Q: What does ωB97M-V//r2SCAN+rVV10 give for the reaction Al(NMe2)2* + F* → Al vacancy + AlF(NMe2)2(g) at a top Al atom (originally bonded to 5 F) on amorphous AlF₃ (1.39 nm² cell) (remark: not checked against measurements; one site of one small amorphous model)?
A: The desorption energy of the volatile etch product is 4.67 eV.

Task: estimate the rev-vdW-DF2//r2SCAN+rVV10 result for the reaction Hf(hfac)2* + 2 F* → Hf vacancy + HfF2(hfac)2(g) at a top Hf atom (originally bonded to 6 F) on amorphous HfOF₂ (1.39 nm² cell) (remark: not checked against measurements; a state may be metastable; crowded by its periodic images; one site of one small amorphous model).
Answer: desorption energy of the volatile etch product 2.22 eV

Q: What does r2SCAN+rVV10 give for the reaction In(hfac)2* + F* → In vacancy + InF(hfac)2(g) at a top In atom (originally bonded to 3 O and 3 F) on fluorinated In₂O₃(111) surface of the bixbyite phase at a F coverage of 3.4 nm⁻² (1.78 nm² cell) (remark: not checked against measurements; a state may be metastable)?
A: The desorption energy of the volatile etch product is 5.08 eV.

Q: What does rev-vdW-DF2//r2SCAN+rVV10 give for the reaction Hf(C2H5)4* → Hf vacancy + Hf(C2H5)4(g) at a top Hf atom (originally bonded to 4 O and 3 Cl) on chlorinated (1̄11)-oriented slab of monoclinic HfO₂ with 9.2 × 10¹⁴ chlorine atoms per cm² (1.31 nm² cell) (remark: not checked against measurements; includes the strain of a crowded layer; may include a rearrangement of the surface)?
A: The desorption energy of the volatile etch product is 1.03 eV.

Q: What does ωB97M-V//r2SCAN+rVV10 give for the reaction Ga(N2H4)2* + 3 F* → Ga vacancy + GaF3(N2H4)2(g) at a top Ga atom (originally bonded to 3 F and 2 O) on fluorinated β-Ga2O3(010), with 11.6 F per nm² (1.37 nm² cell) (remark: not checked against measurements; a state may be metastable; the surface is metastable, as it has a lower form)?
A: The desorption energy of the volatile etch product is 5.60 eV.

Task: estimate the ωB97M-V//r2SCAN+rVV10 result for the reaction HfBr4* → Hf vacancy + HfBr4(g) at a top Hf atom (originally bonded to 6 F) on amorphous HfF₄ (1.39 nm² cell) (remark: not checked against measurements; a state may be metastable; one site of one small amorphous model).
Answer: desorption energy of the volatile etch product 2.09 eV

Task: estimate the ωB97M-V//r2SCAN+rVV10 result for the reaction Al(NMe2)2* + F* → Al vacancy + AlF(NMe2)2(g) at a top Al atom (originally bonded to 3 O and 3 F) on fluorinated α-Al₂O₃(0001) with 15.3×10¹⁴ F/cm² (1.37 nm² cell) (remark: not checked against measurements; a state may be metastable).
Answer: desorption energy of the volatile etch product 2.20 eV

Q: What does r2SCAN+rVV10 give for the reaction Zn(CO)2* + 2 F* → Zn vacancy + ZnF2(CO)2(g) at a top Zn atom (originally bonded to 5 F) on (110) ZnF₂ surface (1.65 nm² cell) (remark: not checked against measurements; a state may be metastable)?
A: The desorption energy of the volatile etch product is 3.22 eV.

Q: What does rev-vdW-DF2//r2SCAN+rVV10 give for the reaction Ni(acac)2* → Ni(acac)2(g) at the added Ni atom (originally bonded to 4 Cl) on NiCl2(10-14) with one added NiCl2 unit (1.44 nm² cell) (remark: not checked against measurements; another spin state is close in energy; its electronic state is in doubt)?
A: The desorption energy of the volatile etch product is 0.76 eV.

Q: What does rev-vdW-DF2//r2SCAN+rVV10 give for the reaction ZnCl2(PEt3)* + 2 H* (on O) → Zn vacancy holding 2 H + ZnCl2(PEt3)(g) at a top Zn atom (originally bonded to 3 O) on clean (101̄0)-oriented slab of wurtzite ZnO (1.34 nm² cell) (remark: not checked against measurements; a state may be metastable)?
A: The desorption energy of the volatile etch product is 3.00 eV.

Task: estimate the HSE06-D3(BJ)//r2SCAN+rVV10 result for the reaction Mg(OCH3)* + F* → Mg vacancy + MgF(OCH3)(g) at a top Mg atom (originally bonded to 5 F) on (110) MgF₂ surface (1.58 nm² cell) (remark: not checked against measurements).
Answer: desorption energy of the volatile etch product 5.99 eV

Q: What does r2SCAN+rVV10 give for the reaction Zr(PMe3)* + 4 F* → Zr vacancy + ZrF4(PMe3)(g) at a top Zr atom (originally bonded to already come out onto the surface, 6.4 Å from its site, and has 6 F) on fluorinated monoclinic ZrO2(-111), with 18.0 F per nm² (in a rebuilt form of the surface, 1.33 nm² cell) (remark: not checked against measurements; a state may be metastable; the surface has many rebuilt forms, and lower ones may exist; the surface is metastable, as it has a lower form)?
A: The desorption energy of the volatile etch product is 2.99 eV.

Task: estimate the HSE06-D3(BJ)//r2SCAN+rVV10 result for the reaction Zr(CH3)2* + 2 F* → Zr vacancy + ZrF2(CH3)2(g) at a top Zr atom (originally bonded to 6 F) on β-ZrF4(-111) (1.80 nm² cell) (remark: not checked against measurements).
Answer: desorption energy of the volatile etch product 2.01 eV

Task: estimate the HSE06-D3(BJ)//r2SCAN+rVV10 result for the reaction Zr(CO)2* + 4 F* → Zr vacancy + ZrF4(CO)2(g) at a top Zr atom (originally bonded to 6 F) on beta-ZrF₄ (100) (1.54 nm² cell) (remark: not checked against measurements).
Answer: desorption energy of the volatile etch product 3.22 eV

Task: estimate the rev-vdW-DF2//r2SCAN+rVV10 result for the reaction Ga(CH3)2* + F* → GaF(CH3)2(g) at the added Ga atom (originally bonded to 6 F) on GaF₃(011̄2) carrying one additional GaF₃ formula unit (2.01 nm² cell) (remark: not checked against measurements; a state may be metastable).
Answer: desorption energy of the volatile etch product 2.29 eV

Q: What does r2SCAN+rVV10 give for the reaction CaBr* + F* → Ca vacancy + CaFBr(g) at a top Ca atom (originally bonded to 7 F) on (111) CaF₂ surface (1.52 nm² cell) (remark: not checked against measurements)?
A: The desorption energy of the volatile etch product is 6.43 eV.

Q: What does r2SCAN+rVV10 give for the reaction La(Me2amd)* + 2 F* → La vacancy + LaF2(Me2amd)(g) (Me2amd = N,N'-dimethylacetamidinate) at a top La atom (originally bonded to 9 F) on LaF3(0001) (1.33 nm² cell) (remark: not checked against measurements)?
A: The desorption energy of the volatile etch product is 5.79 eV.

Q: What does ωB97M-V//r2SCAN+rVV10 give for the reaction La(acac)2* + Cl* → La vacancy + LaCl(acac)2(g) at a top La atom (originally bonded to 8 Cl) on (101̄0) LaCl₃ surface (1.96 nm² cell) (remark: not checked against measurements)?
A: The desorption energy of the volatile etch product is 5.04 eV.

Q: What does r2SCAN+rVV10 give for the reaction Co(PEt3)* + 2 Cl* → Co vacancy + CoCl2(PEt3)(g) at a top Co atom (originally bonded to 5 Cl) on CoCl2(10-14) (1.49 nm² cell) (remark: not checked against measurements; another spin state is close in energy)?
A: The desorption energy of the volatile etch product is 2.82 eV.

Q: What does r2SCAN+rVV10 give for the reaction Mo(hfac)3* → Mo(hfac)3(g) at the added Mo atom (originally bonded to 4 Mo) on adatom on Mo(110) (1.75 nm² cell) (remark: not checked against measurements; a state may be metastable; crowded by its periodic images)?
A: The desorption energy of the volatile etch product is 9.19 eV.

Q: What does ωB97M-V//r2SCAN+rVV10 give for the reaction AlCl* + 2 F* → Al vacancy + AlF2Cl(g) at a top Al atom (originally bonded to 4 F and 2 O) on amorphous AlOF (in a rebuilt form of the surface, 1.39 nm² cell) (remark: not checked against measurements; one site of one small amorphous model)?
A: The desorption energy of the volatile etch product is 5.43 eV.

Q: What does HSE06-D3(BJ)//r2SCAN+rVV10 give for the reaction Cu(hfac)2* → Cu vacancy + Cu(hfac)2(g) at a top Cu atom (originally bonded to 4 Cl) on (001) CuCl₂ surface (1.67 nm² cell) (remark: not checked against measurements; a lower magnetic state may exist; its electronic state is in doubt)?
A: The desorption energy of the volatile etch product is 0.98 eV.

Q: What does RPBE//r2SCAN+rVV10 give for the reaction Mn(PMe3)* + 2 Cl* → Mn vacancy + MnCl2(PMe3)(g) at a top Mn atom (originally bonded to 5 Cl) on (101̄4) MnCl₂ surface (1.58 nm² cell) (remark: not checked against measurements)?
A: The desorption energy of the volatile etch product is 0.77 eV.